amorphous SiO2 with 4.1 OH/nm², band of the scissor of CH2 bonded to C and Si (one mode per cell) at the reacting site after the step O-H* + O-Si(nPr)Cl2* → (O)2Si(nPr)Cl* + HCl (earlier: Si(nPr)Cl3 binds at O-H and loses Cl as HCl), A_cell = 1.5 nm² by r2SCAN+rVV10 (remark: not checked against measurements; one small patch, and a learned potential made the glass; the product may have lower forms) => IIR per cell (E ⊥ surface) 4.4 km/mol